DFT results

With r2SCAN+rVV10, we obtain for a neutral vacancy on the Mo sublattice ($\mathrm{v_{Mo}}$) in V$_{2}$WMoTe$_{8}$ [P3m1, no. 156] (48-atom cell) (remark: doubtful) a net spin moment of the cell of 8 μB.

Calculations on a neutral Mn self-interstitial ($\mathrm{Mn_{i}}$) in Ba$_{2}$PoMnO$_{6}$ [Fm-3m, no. 225] (40-atom cell) with AM05+U (remark: not the ground state) yield a net spin moment of the cell of 19 μB and a largest spin moment on one atom of 4.008 μB.

Calculations on a substitutional Rb impurity at the Sr site ($\mathrm{Rb_{Sr}}$) (5-fold site) in Sr$_{3}$Sn$_{2}$O$_{7}$ [Cmcm, no. 63] (1 in 6) with DFT (r2SCAN) yield a net spin moment of the cell of 1 μB and a largest spin moment on one atom of 0.145 μB.

Calculations on Se substituting for C (6-fold site) in Al6C3N2 [R-3m] (1 in 12) with mBEEF (remark: doubtful) yield a net spin moment of the cell of 0.445 μB and a largest spin moment on one atom of 0.014 μB.

Calculations on a substitutional Fe impurity at the Co site ($\mathrm{Fe_{Co}}$) in LaCoN$_{3}$ [C2/m, no. 12] (25% Fe) with PBEsol+SOC yield a net spin moment of the cell of 0.999 μB, a largest spin moment on one atom of 0.959 μB and a largest orbital moment on one atom, in size of 0.065 μB.

Calculations on the Pb_Bi defect in RbLi₂BiCl₆ [R-3, no. 148] (1 in 4) with DFT (PBEsol) yield a net spin moment of the cell of 1 μB and a largest spin moment on one atom of 0.200 μB.

With TASK, we obtain for a neutral vacancy on the Ca sublattice ($\mathrm{V_{Ca}}$) in CaH$_{2}$O$_{2}$ [P-3m1, no. 164] (45-atom cell) a net spin moment of the cell of 2 μB and a largest spin moment on one atom of 0.203 μB.

With DFT (r2SCAN), we obtain for a substitutional Mo impurity at the Bi site ($\mathrm{Mo_{Bi}}$) in Ca$_{2}$AlBiO$_{6}$ [P2$_{1}$/c, no. 14] (1 in 4) a net spin moment of the cell of 1 μB and a largest spin moment on one atom of 0.166 μB.

With DFT (LDA), we obtain for a neutral vacancy on the Ag sublattice ($\mathrm{V_{Ag}}$) (3-fold site) in Ag$_{5}$Hg$_{4}$P$_{8}$Cl$_{5}$ [C2/m, no. 12] (44-atom cell) (remark: doubtful) a net spin moment of the cell of 0.005 μB and a largest spin moment on one atom of 0.001 μB.

With DFT (PBEsol), we obtain for a substitutional Cr impurity at the Al site ($\mathrm{Cr_{Al}}$) in delafossite CuAlO$_{2}$ [R-3m, no. 166] (1 in 16) a net spin moment of the cell of 3 μB and a largest spin moment on one atom of 2.488 μB.

With DFT (r2SCAN), we obtain for Cd substituting for Au in CsAuNH3 [C2/c] (1 in 8) (remark: doubtful) a net spin moment of the cell of 0.335 μB and a largest spin moment on one atom of 0.018 μB.

Calculations on a substitutional Li impurity at the In site ($\mathrm{Li_{In}}$) in In$_{2}$Si$_{2}$O$_{7}$ [C2/m, no. 12] (1 in 6) with r2SCAN+rVV10 yield a net spin moment of the cell of 2 μB and a largest spin moment on one atom of 0.308 μB.

With WC, we obtain for a substitutional Ir impurity at the Ta site ($\mathrm{Ir_{Ta}}$) in Li$_{7}$TaO$_{6}$ [R3, no. 146] (1 in 4) a net spin moment of the cell of 2 μB and a largest spin moment on one atom of 0.831 μB.

Calculations on a neutral O self-interstitial ($\mathrm{O_{i}}$) in CaFeTeO$_{6}$ [P312, no. 149] (27-atom cell) with HLE17 yield a net spin moment of the cell of 8 μB and a largest spin moment on one atom of 1.998 μB.

With DFT (PBEsol), we obtain for a neutral K vacancy in CsKAgSb [Ama2] (32-atom cell) (remark: doubtful: the moment doesn't fit the electron count, so bands are partly filled on this k-mesh) a net spin moment of the cell of 0.637 μB and a largest spin moment on one atom of 0.081 μB.

With PBEsol+SOC, we obtain for a neutral vacancy on the I sublattice ($\mathrm{V_{I}}$) (site 2 of 2) in MoTlOI$_{4}$ [P1, no. 1] (28-atom cell) (remark: not the ground state; doubtful: the moment doesn't fit the electron count, so bands are partly filled on this k-mesh) a net spin moment of the cell of 4.467 μB, a largest spin moment on one atom of 1.166 μB and a largest orbital moment on one atom, in size of 0.068 μB.

With DFT (r2SCAN), we obtain for a substitutional Ga impurity at the Mn site ($\mathrm{Ga_{Mn}}$) in Y$_{2}$MnSe$_{4}$ [I4$_{1}$/amd, no. 141] (1 in 4) (remark: doubtful: the moment doesn't fit the electron count, so bands are partly filled on this k-mesh) a net spin moment of the cell of 14.89 μB and a largest spin moment on one atom of 4.493 μB.

Calculations on a substitutional Bi impurity at the Ba site ($\mathrm{Bi_{Ba}}$) in tetragonal BaWO$_{4}$ (1 in 4) with DFT (PBEsol) yield a net spin moment of the cell of 1 μB and a largest spin moment on one atom of 0.222 μB.

With DFT (PBEsol), we obtain for a substitutional Ta impurity at the Mo site ($\mathrm{Ta_{Mo}}$) in CsScMo$_{2}$O$_{8}$ [P-3m1, no. 164] (1 in 6) a net spin moment of the cell of 1 μB and a largest spin moment on one atom of 0.370 μB.

With GAM, we obtain for a substitutional Te impurity at the I site ($\mathrm{Te_{I}}$) (3-fold site) in SrI$_{2}$ [Pbca, no. 61] (1 in 16) a net spin moment of the cell of 1 μB.

With TASK, we obtain for Al substituting for C in K2MgC2O6 [R-3m] (1 in 8) (remark: doubtful: the moment doesn't fit the electron count, so bands are partly filled on this k-mesh) a net spin moment of the cell of 0.798 μB and a largest spin moment on one atom of 0.148 μB.

With BEEF-vdW, we obtain for a neutral vacancy on the Sr sublattice ($\mathrm{V_{Sr}}$) in SrCu$_{3}$O$_{4}$ [Cmmm, no. 65] (32-atom cell) (remark: doubtful: the moment doesn't fit the electron count, so bands are partly filled on this k-mesh) a net spin moment of the cell of 1.738 μB and a largest spin moment on one atom of 0.312 μB.

With DFT (r2SCAN), we obtain for a neutral N vacancy (site 3 of 5) in Ga4Al2N5P [Cm] (36-atom cell) a net spin moment of the cell of 1 μB and a largest spin moment on one atom of 0.053 μB.

With PBEsol+SOC, we obtain for a neutral Ce self-interstitial ($\mathrm{Ce_{i}}$) in ceria (CeO$_{2}$) (24-atom cell) (remark: doubtful: the moment doesn't fit the electron count, so bands are partly filled on this k-mesh) a net spin moment of the cell of 3.708 μB, a largest spin moment on one atom of 0.784 μB and a largest orbital moment on one atom, in size of 0.373 μB.

Calculations on a substitutional Ge impurity at the N site ($\mathrm{Ge_{N}}$) in antiperovskite Sr$_{3}$NBi (1 in 7) with DFT (r2SCAN) (remark: doubtful) yield a net spin moment of the cell of 0.185 μB and a largest spin moment on one atom of 0.065 μB.

Calculations on a substitutional Au impurity at the Pd site ($\mathrm{Au_{Pd}}$) in CsPdCl$_{3}$ [Ibam, no. 72] (1 in 8) with TASK yield a net spin moment of the cell of 1.012 μB and a largest spin moment on one atom of 0.452 μB.

With HSE06+D3(BJ), we obtain for Cd substituting for V in V2Cl3Br3 [P-62m] (1 in 6) a net spin moment of the cell of 9 μB and a largest spin moment on one atom of 1.919 μB.

Calculations on B substituting for Si in Zn2SiO4-V [Imma] (1 in 4) with BEEF-vdW (remark: doubtful: the moment doesn't fit the electron count, so bands are partly filled on this k-mesh) yield a net spin moment of the cell of 0.533 μB and a largest spin moment on one atom of 0.142 μB.

Calculations on a substitutional In impurity at the Sn site ($\mathrm{In_{Sn}}$) (next to 3 Se and 3 Te) in Pb$_{4}$Sn$_{2}$SeTe$_{5}$ [P3m1, no. 156] (1 in 6) with DFT (PBEsol) (remark: doubtful: the moment doesn't fit the electron count, so bands are partly filled on this k-mesh) yield a net spin moment of the cell of 0.644 μB and a largest spin moment on one atom of 0.109 μB.

Calculations on a neutral B self-interstitial ($\mathrm{B_{i}}$) in Mn$_{2}$Rh$_{6}$B [Fm-3m, no. 225] (36-atom cell) with DFT (PBEsol) (remark: doubtful) yield a net spin moment of the cell of 28.43 μB.

With DFT (r2SCAN), we obtain for a neutral vacancy on the Te sublattice ($\mathrm{V_{Te}}$) (site 1 of 2) in CsCrTe$_{2}$ [R3m, no. 160] (28-atom cell) a net spin moment of the cell of 23 μB and a largest spin moment on one atom of 3.717 μB.

Calculations on a neutral Ar interstitial in CaMnF6 [P312] (24-atom cell) with DFT (PBEsol) yield a net spin moment of the cell of 9 μB and a largest spin moment on one atom of 2.465 μB.